DFT results

Y2SnN (P63/mmc), (11-20) surface, 8.7 Å film by PBEsol => electron work function 2.94 eV
Hf2PbC MAX phase(11-20) surface, 5.0 Å film by r²SCAN+rVV10+SOC => electron work function 3.59 eV
MgPtIn(1 1 0) surface (F-43m), 13.4 Å film by r²SCAN+SOC => electron work function 4.04 eV
TiV5Mn4(1 1 0) surface (P4/mmm), 8.1 Å film by HSEsol => electron work function 4.81 eV
Hf6Zr2N(1 1 1) surface (Fm-3m), 10.3 Å film by PBEsol => electron work function 4.53 eV
SrCa3Zn2 (P4mm), (110) surface, 10.5 Å film by BLYP => electron work function 1.32 eV
YCo2Ge2(1 0 0) surface (P4/nmm), 8.0 Å film by r²SCAN+rVV10 => electron work function 4.20 eV
MoIr3(0001) surface (P63/mmc), 4.4 Å film by HSE06 => electron work function 5.29 eV
TiTaWAl(1 1 0) surface (P4mm), 4.6 Å film by optB88-vdW => electron work function 4.99 eV
RhCoPt2 (R-3m), (11-20) surface, 5.4 Å film by PBEsol => electron work function 5.13 eV
Ti2NiAl(1 0 0) surface (I4/mmm), 4.1 Å film by HSEsol => electron work function 4.16 eV
SrLa2Ag(1 1 0) surface (P4mm), 8.0 Å film by r²SCAN => electron work function 2.66 eV